Calculated properties

With DFT (r2SCAN), we obtain for the N<sub>Ge</sub> defect in diamond-cubic germanium (M<sub>tot</sub> = 1 μ_B at q = 0, M<sub>tot</sub> = 0 μ_B at q = -1, metastable state at q = 0) (remark: this method missed its lab check) a (0/-1) charge transition level above the VBM of 0.20 eV and a (0/-1) charge transition level below the CBM of 0.25 eV. With hybrid DFT (HSE06), we obtain for O2 on Se's site in free-standing monolayer 1T-SnSe2 (remark: the same atoms are lower as another defect; such values missed their lab check) a (+2/0) charge transition level above the VBM of 0.26 eV, a (+2/0) charge transition level below the CBM of 1.26 eV and a vacuum-aligned ε(+2/0) of -6.32 eV. Calculations on vanadium on W's site beside O on Se's site in free-standing monolayer 2H-WSe2 with r2SCAN+rVV10 (remark: depends on the cell's size; the carrier is lower when delocalised; such values missed their lab check) yield a (+1/0) charge transition level above the VBM of -0.32 eV, a (+1/0) charge transition level below the CBM of 2.02 eV and a vacuum-aligned ε(+1/0) of -5.66 eV. Calculations on Ir interstitial in carbon-doped oxide (SiCOH) with CH3:Si = 2:3 (ensemble mean over amorphous models, lowest-energy site in each) with DFT (r2SCAN) (remark: not checked against measurements; the glass is a bond-switching model; inside a band) yield a (+2/+1) charge transition level above the VBM of -0.47 eV. With hybrid DFT (HSE06), we obtain for the As<sub>Ti</sub> defect in rhombohedral barium titanate (remark: the host's gap is unsure; this method missed its lab check) a (+1/-1) charge transition level above the VBM of 2.76 eV and a (+1/-1) charge transition level below the CBM of 1.53 eV. Calculations on the P<sub>Hf</sub> defect in HfZrO<sub>4</sub> (HZO) in Cmmm, No. 65 with r2SCAN with HSE06 band edges (remark: the host's gap may be too narrow; this method missed its lab check) yield a (+1/-1) charge transition level above the VBM of 3.39 eV and a (+1/-1) charge transition level below the CBM of 1.91 eV. With r2SCAN+rVV10, we obtain for Al_S in free-standing monolayer 2H-WS<sub>2</sub> (remark: such values missed their lab check) a (+1/0) charge transition level above the VBM of 0.22 eV, a (+1/0) charge transition level below the CBM of 1.75 eV, a vacuum-aligned ε(+1/0) of -5.73 eV, a (0/-1) charge transition level above the VBM of 1.41 eV, a (0/-1) charge transition level below the CBM of 0.56 eV and a vacuum-aligned ε(0/-1) of -4.54 eV. Calculations on the Ir<sub>In</sub> defect in ZnInGaO<sub>4</sub> (indium gallium zinc oxide) in R3m, No. 160 with r2SCAN with HSE06 band edges (remark: spin-orbit coupling matters here, and is left out; less sure for a partly filled d or f shell; the host's gap may be too narrow) yield a (+2/+1) charge transition level above the VBM of 1.01 eV, a (+2/+1) charge transition level below the CBM of 2.01 eV, a (+1/0) charge transition level above the VBM of 1.95 eV and a (+1/0) charge transition level below the CBM of 1.08 eV.